{"compound": "orthorhombic HfO2", "space_group": "No. 29", "system": "Mg–La complex (Mg_Hf–La_Hf), charge 0, spin 1/2, about C1 symmetry, nucleus: Mg with 7 O at 2.00 to 2.46 Å, part of the defect, 2.46 Å from the atom with the most spin", "method": "DD-PBE0 on HSE06 geometries", "remark": "the electron may be partly the host's own", "²⁵Mg nuclear quadrupole coupling constant [MHz]": 9.25, "integrated spin magnetization in the atom's Voronoi volume [electrons]": -0.001}
{"compound": "amorphous Al2O3 with 7.2 OH per nm²", "system": "C atom (in a molecule with no bond to the surface; bonded to 3 C and Pt) of intact adsorbed Pt(MeCp)Me3, coverage 0.90 per nm²", "method": "r2SCAN ΔSCF on r2SCAN+rVV10 geometries", "remark": "not checked against measurements; one small patch, and a learned potential made the glass; the surface is metastable, as it has a lower form", "core-level C 1s binding-energy shift (relative to C bonded to 3 C and Pt in gaseous Pt(MeCp)Me3) [eV]": -0.74, "initial-state part of the C 1s shift (relative to C bonded to 3 C and Pt in gaseous Pt(MeCp)Me3) [eV]": -0.04, "final-state (screening) part of the C 1s shift (relative to C bonded to 3 C and Pt in gaseous Pt(MeCp)Me3) [eV]": -0.70}